DFT results

According to LAK + Boltzmann transport with a constant mean free path, SrAu$_2$In$_2$ in #62 (r2SCAN structure, axes b < a < c) (remark: the same calculation in r2SCAN missed its lab check) has a normal Hall coefficient at 295 K (low field along a, negative for n-type conduction) of 0.306 ×10⁻¹⁰ m³/C, an ordinary low-field Hall coefficient R$_H$ for B ∥ b at 295 K (negative for electrons) of 0.386 ×10⁻¹⁰ m³/C, an ordinary part of the weak-field Hall coefficient at 295 K for H//c (R$_H$ < 0 if electron-like) of 1.05 ×10⁻¹⁰ m³/C and a 295 K ordinary Hall coeff. (low field, avg. over directions, − for electrons, + for holes) of 0.582 ×10⁻¹⁰ m³/C.
At the r2SCAN + Boltzmann transport with a constant relaxation time level, Pt$_3$Ge in #140 (r2SCAN structure) (remark: this method missed its lab check on Hall coefficients for a constant mean free path; the lattice has imaginary phonons at 295 K in one or more functionals) shows a normal Hall coefficient at 295 K (low field along a, negative for n-type conduction) of 5.56 ×10⁻¹⁰ m³/C, an ordinary part of the weak-field Hall coefficient at 295 K for H//c (R$_H$ < 0 if electron-like) of -34.0 ×10⁻¹⁰ m³/C and a 295 K ordinary Hall coeff. (low field, avg. over directions, − for electrons, + for holes) of -7.62 ×10⁻¹⁰ m³/C.
At the LAK + Boltzmann transport with a constant relaxation time level, ScPtP in #62 (r2SCAN structure, axes b < a < c) (remark: the same calculation in r2SCAN missed its lab check on Hall coefficients for a constant mean free path; its Fermi surface is small, so slight doping could change this greatly) shows a normal Hall coefficient at 295 K (low field along a, negative for n-type conduction) of 64.7 ×10⁻¹⁰ m³/C, an ordinary low-field Hall coefficient R$_H$ for B ∥ b at 295 K (negative for electrons) of 29.2 ×10⁻¹⁰ m³/C, an ordinary part of the weak-field Hall coefficient at 295 K for H//c (R$_H$ < 0 if electron-like) of -63.4 ×10⁻¹⁰ m³/C and a 295 K ordinary Hall coeff. (low field, avg. over directions, − for electrons, + for holes) of 10.2 ×10⁻¹⁰ m³/C.
According to PBEsol + Boltzmann transport with a constant relaxation time, Mg$_2$Ir$_5$BeB$_2$ in #127 (r2SCAN structure) (remark: the same calculation in r2SCAN missed its lab check on Hall coefficients for a constant mean free path; may not be converged; so anisotropic that a polycrystal's value can lie far from the mean) has a normal Hall coefficient at 295 K (low field along a, negative for n-type conduction) of 1.36 ×10⁻¹⁰ m³/C, an ordinary part of the weak-field Hall coefficient at 295 K for H//c (R$_H$ < 0 if electron-like) of 4.16 ×10⁻¹⁰ m³/C and a 295 K ordinary Hall coeff. (low field, avg. over directions, − for electrons, + for holes) of 2.29 ×10⁻¹⁰ m³/C.
According to HSE06 + Boltzmann transport with a constant relaxation time, ThCr2Si2-type BaRh2As2 in I4/mmm (r2SCAN structure) (remark: the same calculation in r2SCAN missed its lab check on Hall coefficients for a constant mean free path; the mean Hall coefficient's sign depends on the scattering that is assumed) has a normal Hall coefficient at 295 K (low field along a, negative for n-type conduction) of 0.734 ×10⁻¹⁰ m³/C, an ordinary part of the weak-field Hall coefficient at 295 K for H//c (R$_H$ < 0 if electron-like) of -0.481 ×10⁻¹⁰ m³/C and a 295 K ordinary Hall coeff. (low field, avg. over directions, − for electrons, + for holes) of 0.329 ×10⁻¹⁰ m³/C.
According to r2SCAN + Boltzmann transport with a constant mean free path, ScNiSn in #62 (r2SCAN structure, axes b < a < c) (remark: this method missed its lab check; so anisotropic that a polycrystal's value can lie far from the mean) has a normal Hall coefficient at 295 K (low field along a, negative for n-type conduction) of 5.54 ×10⁻¹⁰ m³/C, an ordinary low-field Hall coefficient R$_H$ for B ∥ b at 295 K (negative for electrons) of 1.65 ×10⁻¹⁰ m³/C, an ordinary part of the weak-field Hall coefficient at 295 K for H//c (R$_H$ < 0 if electron-like) of 3.24 ×10⁻¹⁰ m³/C and a 295 K ordinary Hall coeff. (low field, avg. over directions, − for electrons, + for holes) of 3.48 ×10⁻¹⁰ m³/C.
According to LAK + Boltzmann transport with a constant relaxation time, SrPdSi in #198 (r2SCAN structure) (remark: the same calculation in r2SCAN missed its lab check on Hall coefficients for a constant mean free path) has a weak-field ordinary Hall coefficient at 295 K of 13.2 ×10⁻¹⁰ m³/C.
At the LAK + Boltzmann transport with a constant relaxation time level, filled beta-Mn-type Mo$_3$Re$_2$C (r2SCAN structure) (remark: the same calculation in r2SCAN missed its lab check on Hall coefficients for a constant mean free path) shows a weak-field ordinary Hall coefficient at 295 K of -0.624 ×10⁻¹⁰ m³/C.